Simulation summary

| Crystal | Symmetry | Case | Theory | Remark | Result |
|---|---|---|---|---|---|
| tetragonal SrHfO3 | I4/mcm | Al on Hf's site, in the growth that favours it most | r²SCAN with HSE06 band edges | further charges may be stable; The perfect crystal gains by a distortion that a defect or a carrier set off in another calculation, so it is probably unstable at 0 K, and these numbers are for the undistorted form | formation energy with Fermi level at valence band top (charge 0) 1.59 eV; formation energy with Fermi level at valence band top (charge -1) 2.76 eV |
| AsBaF7 | P-1, No. 2 | Pm(Ba), in the growth limit that most favours this defect | r²SCAN with HSE06 band edges | - | formation energy with Fermi level at valence band top (charge +1) -2.20 eV; formation energy with Fermi level at valence band top (charge 0) 2.59 eV; formation energy with Fermi level at valence band top (charge -1) 6.19 eV |